DFT results

We ran DFT (LDA) on Ni5LiP [P4/mmm] (+1.5% uniaxial strain along [110]) and found that its net spin moment is 0.00 μB per atom. When Fe$_2$MnSiGe [Pm] is calculated with r²SCAN+rVV10, the theoretical band gap E$_g$ is 0.00 eV. We ran SG4 on Cd$_2$SnPbSe$_4$ [R3m] (lattice parameters set to PbSnZn$_2$Se$_4$ values) and found that its density of states within about 0.2 eV of the Fermi energy is 0.060 states/eV per atom. When Al$_4$Ga$_3$InN$_8$ [P3m1] is calculated with hybrid DFT (HSE06), the mean atomic volume is 11.4 Å^3/atom. When W$_3$NbSe$_6$Te$_2$ [P$\bar{6}$m2] is calculated with DFT (r2SCAN) (remark: doubtful: the average over energy may be far from the value at the Fermi level itself, and can even change the other way), the density of states within about 0.4 eV of the Fermi energy is 0.252 states/eV per atom. We ran PBEsol+D3(BJ) on HBr phase III ((001) biaxial strain, ε = -1.2%) and found that its electron band mass is 0.35 m0. When HfNbCPb [P$\bar{3}$m1] is calculated with PET-OMAD-S (machine-learned potential), the lowest zone-center optical phonon frequency (negative if imaginary) is 43.17 cm^-1. When CdBe7S5Se3 [P3m1] is calculated with WC, the theoretical band gap E$_g$ is 1.72 eV.